compound & case & functional & remark & shortest distance from the molecule's Al to the surface's Mo [Å] & shortest distance from the molecule's C to the surface's Mo [Å] & elongation of the molecule's most stretched Al-C bond on adsorption [%] \\
\hline
Mo (110), bare & trimethylaluminium adsorbed, 1.12 nm² cell & r2SCAN+rVV10 & a lower, reacted state exists & 2.72 & 2.56 & 3 \\